{"formula": "monoclinic V-W compound V₂W", "sg": "C2/m, no. 12", "xc": "PBEsol", "average volume per atom [Å³ per atom]": 13.8}
{"formula": "cubic Ba₄PoTe₃", "sg": "Pm3̄m, no. 221", "xc": "r²SCAN", "⟨ε∞⟩": 5.469, "zero-frequency electronic refractive index (directional average)": 2.339, "birefringence (ne − no)": 0.000}
{"formula": "SrMgO4", "sg": "C2", "xc": "RPA@r²SCAN", "heat of formation [eV per atom]": -1.92}
{"formula": "zinc silicate-III", "sg": "Pnma, no. 62", "case": "+1% equibiaxial strain in (010)", "xc": "HSE06", "calculated E_gap [eV]": 4.70, "experiment": "unstrained Zn2SiO4 (willemite, R-3): band gap 5.4 eV"}
{"formula": "tetragonal Sc-Ir-Rh-Al compound ScIrRhAl", "sg": "I4̄m2, no. 119", "xc": "MACE-MPA-0 (machine-learned potential)", "frequency of the highest optical mode at Γ in the computed cell [cm^-1]": 323.9}
{"formula": "monoclinic BaAg₂SnS₂Se₂", "sg": "C2, no. 5", "case": "+2% equibiaxial strain in (001)", "xc": "HSE06", "calculated lowest direct bandgap [eV]": 1.802, "strain energy [meV per atom]": 3.008, "mean in-plane normal stress in the tension-positive convention [GPa]": 0.850}
{"formula": "monoclinic tungsten vanadium nitride WV₂N", "sg": "C2/m, no. 12", "xc": "PBEsol", "Poisson's ratio (Hill)": 0.313, "longitudinal wave speed cL in a polycrystal [km s⁻¹]": 6.413, "shear sound speed (polycrystalline) [km s⁻¹]": 3.344, "Debye temperature ΘD from the average sound velocity [K]": 492.2}
{"formula": "In2Al2AsP3", "sg": "P3m1", "xc": "PBEsol", "average volume per atom [Å³ per atom]": 23.4}
{"formula": "trigonal magnesium mercury zinc selenide MgHgZnSe₃", "sg": "P3m1, no. 156", "xc": "LDA", "heat of formation [eV per atom]": -0.65}
{"formula": "tetragonal Mn-Pt-Ag compound MnPtAg", "sg": "I4mm, no. 107", "xc": "HSE06", "magnetic moment [Bohr magnetons per atom]": 1.54}
{"formula": "monoclinic GaAl₆P₃As₄", "sg": "C2/m, no. 12", "xc": "PBEsol", "DOS within ~0.4 eV of EF [states/eV per atom]": 0.361, "G_Hill [GPa]": 38.03, "VRH Young's modulus [GPa]": 100.5, "Poisson's ratio (Hill)": 0.321, "longitudinal wave speed cL in a polycrystal [km s⁻¹]": 5.798, "shear sound speed (polycrystalline) [km s⁻¹]": 2.977}
{"formula": "rhombohedral W-Ni-Al compound W₂NiAl₃", "sg": "R3̄m, no. 166", "xc": "PET-OMat-S (machine-learned potential)", "compression modulus [GPa]": 176}
{"formula": "tetragonal Nb-Mo-Zn compound Nb₂MoZn", "sg": "P4/mmm, no. 123", "xc": "HSEsol", "average volume per atom [Å³ per atom]": 16.0}
{"formula": "orthorhombic titanium vanadium carbide TiVC", "sg": "Pmn2₁, no. 31", "xc": "r²SCAN", "average volume per atom [Å³ per atom]": 12.0}
{"formula": "tetragonal LaFe₂SiP", "sg": "I4mm, no. 107", "xc": "r²SCAN+rVV10", "calculated E_gap [eV]": 0.00}
{"formula": "orthorhombic LiO₂Cl", "sg": "Cmcm, no. 63", "xc": "HSE06", "calculated E_gap [eV]": 4.57}